Computed values

| Crystal | System | Method | E_mix (reference: W2Se3Te and Mo2Se3Te sheets of the same type) [meV/atom] |
|---|---|---|---|
| Mo3WSe6Te2 | sheet | Stillinger-Weber (force field) | -12.28 |